Simulation summary

W<sub>3</sub>ReC<sub>4</sub> [#187] by DFT-r2SCAN -> cell volume per atom 10.3 Å³ per atom